Calculated properties

amorphous 2:1:3 indium-gallium-zinc oxide, O atom (bonded to 2 In and 2 Zn at 1.94 to 2.28 Å), melt-quench model no. 1, without defects by LAK on r2SCAN geometries (remark: such values missed their lab check; a learned potential made the glass) => ¹⁷O NMR quadrupolar coupling parameter C_Q 1.43 MHz
elementary step SiFI2* + * → SiFI* + I* on CoSi2(111) with Si termination by rev-vdW-DF2 (remark: not checked against measurements) => reaction energy for separately adsorbed reactants and products -0.34 eV
hydroxylated (0001) slab of wurtzite ZnO (bridging OH: 5.6 nm⁻²), surface O atom (bonded to 2 H and Zn; donating an H bond to Cl, donating an H bond to O; 0.7 Å above the adsorbate-free surface's top heavy atom) beside reacted SiCl4 (split into Cl3Si (on O) and Cl (on Zn)), areal coverage of 0.92 per square nanometer by r2SCAN+rVV10 (remark: the slab has an unscreened polarization field; other products may be lower) => shortest O–H bond 0.98 Å, maximum bond distance r_max(O–H) 0.99 Å, d_O-Zn 2.07 Å, H-bond distance between its own H and the accepting Cl atom 2.32 Å, H-bond distance between its own H and the accepting O atom 1.70 Å
polar o-Hf0.5Zr0.5O2 with 6.25% of the cations replaced by Y and 1.56% of the O sites left vacant as compensation, in-plane lattice fixed to the polar phase's (001) plane at -1% biaxial strain, most stable orientation of this phase, one Hf15Zr15Y2O63 special quasirandom structure by r2SCAN+rVV10 => V/N_cation 33.41 Å³, (σxx + σyy)/2 with z along the plane normal, tensile positive -4.7 GPa
gallium zinc oxide (amorphous, 1 Ga per 1 Zn), Ga atom (bonded to 4 O and 1 H; to 4 O without the defect; 1.73 Å from the defect) at an O vacancy holding two H (charge 0; as two H on metals; the missing O was bonded to 2 Ga and 1 Zn; nearest metals Ga at 1.8 Å, Zn at 1.9 Å, Ga at 2.2 Å, Zn at 3.2 Å and Ga at 3.2 Å) by r²SCAN (remark: such values missed their lab check; a learned potential made the glass) => C_Q(⁷¹Ga) 9.8 MHz, η (EFG) 0.85
amorphous 1:1:4 indium-gallium-zinc oxide, In atom (with a share of the trapped electrons; neighbours O at 2.08, 2.11 and 2.12 Å; nearest metal In at 2.76 Å; 3.77 Å from the defect) at interstitial H (charge -1; as a hydroxyl; nearest metals Zn at 2.4 Å, Zn at 2.4 Å, Ga at 3.1 Å, In at 3.4 Å and Ga at 3.4 Å) by HSE06 on r2SCAN geometries (remark: such values missed their lab check, which had only other elements; a learned potential made the glass; metals trap two of the electrons, and in HSE06 such forms are almost never as stable as charge +1) => ¹¹⁵In quadrupolar coupling constant C_Q -215 MHz, η (EFG) 0.70
the gas-phase dissociation 1,3,5-C6H3F3⁻ → C6H3F2⁻ (SMILES Fc1c[c]cc(F)c1) + F, parent molecule: 1,3,5-trifluorobenzene by ωB97M-V//ωB97X-D3(BJ) (remark: not checked against measurements; the ion is at best metastable) => ΔE of dissociation at 0 K 3.22 eV
gaseous [BCl2(NMe2)]2 by PBE0-D3(BJ) => coordination bond length B-Cl, central atom to ligand 1.819 Å, coordination bond length B-N, central atom to ligand 1.610 Å, IAO partial charge of the central B atom 0.21 e, net Bader charge on the B center 2.09 e, M–M distance, where M is the central atom 2.210 Å
a-InGaZnO4 obtained at a quenching rate of 270 K ps⁻¹, O atom (bonded to 2 In and 1 Zn; 2.85 Å from the defect) at interstitial H (charge +1; as a hydroxyl; nearest metals Zn at 2.6 Å, Zn at 2.6 Å, Zn at 2.7 Å, In at 2.9 Å and Ga at 3.1 Å) by LAK on r2SCAN geometries (remark: such values missed their lab check; a learned potential made the glass) => ¹⁷O NMR quadrupolar coupling parameter C_Q 4.11 MHz
gas-phase dissociative ionization e⁻ + NiMe2 → NiMe⁺ + CH3 + 2 e⁻ by B2GP-PLYP-D3(BJ)//ωB97X-D3(BJ) (remark: not checked against measurements; a ground state's spin is unsure) => thermochemical threshold Eth(0 K) 9.77 eV
Au (No. 225), vacancy-mediated jump of one Fe solute atom into an adjacent vacant Au site, hop length 2.92 Å, hop vector (0, 0.5, 0.5) in units of the lattice vectors a, b, c by GGA-PBEsol (remark: not checked against measurements) => energy barrier Eb 0.73 eV
Sn-doped t-Hf0.5Zr0.5O2 (P42/nmc) with 6.25% cation substitution and 1.56% of O sites vacant, the vacancies left uncompensated, zero pressure, one Hf15Zr15Sn2O63 SQS by r²SCAN (remark: not checked against measurements) => pseudocubic lattice parameter, shortest axis 5.082 Å, length of the middle pseudocubic axis 5.083 Å, largest of the three pseudocubic cell lengths 5.237 Å
gaseous Ru(O2CH)3⁻, singlet, anion of: tris(formato)ruthenium by ωB97X-D3(BJ) => Hirshfeld charge on Ru 0.38 e, Hirshfeld charge on each formato ligand -0.46 e
gaseous SiCl3(Me-amd), name: trichloro(N,N'-dimethylacetamidinato)silane by PBE0-D3(BJ)//ωB97X-D3(BJ) (remark: not checked against measurements) => vertical IP 8.73 eV, adiabatic ionization energy (AIE) 8.33 eV, adiabatic electron affinity 0.37 eV, vertical photodetachment energy of the anion 1.80 eV
clean (0001) facet of Ru, reaction Ru(EtCp)2 → C14H17Ru* + H* (by C-H scission; Ru(EtCp)2 = bis(ethylcyclopentadienyl)ruthenium) at a full inhibitor layer of N,N-dimethylaniline (bound by PhNMe2 → C8H10N* + ½ H2; 1.9 per nm²), less one molecule per cell,, A = 1.57 nm², P = 10 Pa by transition-state theory on r2SCAN+rVV10 (remark: not checked against measurements; assumes that the H is carried off; from a constrained structure, not a true saddle; with estimated vibrations) => log10 of the net rate per site in s⁻¹ at 150 °C, for this reaction in the absence of competing ones 4.2, log10 of the net rate per site in s⁻¹ at 250 °C, for this reaction in the absence of competing ones 4.1, log10 of the net rate per site in s⁻¹ at 350 °C, for this reaction in the absence of competing ones 4.1
HN(CH3)2 adsorbed on the Si-terminated (10-11) surface of hexagonal MoSi2 by detailed balance with unit sticking on rev-vdW-DF2 (remark: this method missed its lab check on binding energies) => log10 of the desorption rate constant in s⁻¹ at 200 °C 4.7, log10 of the desorption rate constant in s⁻¹ at 300 °C 6.8, log10 of the desorption rate constant in s⁻¹ at 400 °C 8.3